Computed values

| Formula | Symmetry | System | Method | ΔEf [eV atom⁻¹] |
|---|---|---|---|---|
| Al2Ga2BP5 | R3m | R3m order with 14% unlike pairs | PET-OMAD-S (machine-learned potential) | -0.32 |